LDA gives the Fe-Au compound Fe3Au8 (space group C2/m, No. 12) a computed band gap Eg of 0.0 eV.
LDA gives the hafnium gallium carbide Hf3GaC (space group Pm-3m, No. 221) a density of states within about 0.2 eV of the Fermi energy of 0.441 states/eV per atom, a G_Hill of 82.96 GPa, an isotropic Young's modulus in the Voigt–Reuss–Hill (VRH) scheme of 213.9 GPa, a c11 of 337.7 GPa, a c12 of 84.51 GPa and a c44 of 62.13 GPa.
PBEsol predicts that Al2MgSiO6 (space group R-3, No. 148) has a lowest optical phonon frequency at Γ (imaginary shown as negative) of 243.1 1/cm, a direction-averaged optical dielectric constant of 3.186, an orientationally averaged refractive index in the long-wavelength limit of 1.785 and a birefringence (ne − no) of 0.002.
r2SCAN gives W4SO7 (space group R3, No. 146) a mass density of 11.06 g/cm^3, an average nearest-neighbor distance ⟨dNN⟩ of 2.005 Å, an a-axis length of 7.671 Å, a cell parameter along the c axis of 7.772 Å and an avg. NN distance at the W site (6 neighbors) of 2.112 Å.
PBEsol predicts that LiMnAs (space group P4/nmm) (-1% biaxial strain in the (100) plane) has a total magnetic moment per atom of 0.0 μ_B/atom.
r2SCAN gives CaCsSbCl6 (space group P312, No. 149) an electron effective mass m* of 1.33 mₑ.
OFR2 gives the Ir-Mg-In compound IrMgIn3 (space group Pm-3m, No. 221) (keeping the CoMgIn3 lattice) a density of states within about 0.2 eV of the Fermi energy of 0.426 states/eV per atom.
SCAN0 gives the strontium lead magnesium hydride SrPbMgH6 (space group P3m1, No. 156) (+1.2% shear, axes [0001] and [1-100]) a computed minimum direct band gap of 3.917 eV and a median optical transition energy of 6.224 eV.
PBEsol+SOC predicts that MnCo2Pb (space group Fm-3m) has a total magnetic moment per atom of 1.3 μ_B/atom.
r2SCAN gives the yttrium platinum phosphide YPt2P2 (space group P4/nmm, No. 129) a mass density of 10.50 g/cm^3, an average nearest-neighbor distance ⟨dNN⟩ of 2.539 Å, an a-axis length of 4.286 Å, a cell parameter along the c axis of 9.316 Å and an avg. 1NN shell distance (Pt site) of 2.426 Å.
PET-MAD-S 1.6 (machine-learned potential) predicts that the magnesium sodium tin selenide MgNa2SnSe4 (space group I-4, No. 82) has a bulk modulus of 24 GPa.
PET-OMAD-S (machine-learned potential) gives the Zr-Ti-Pd compound ZrTi2Pd5 (space group Imm2, No. 44) an atomic volume of 16 Å³/atom.